Simulation summary

formula, symmetry, case, functional, surface energy per unit area [J/m²]
Sc4Sb4SeS11, P1, (1-10) surface, DFT-r2SCAN, 0.5
cubic Y2Si2O7 (110), Fd-3m, -, DFT-r2SCAN, 1.0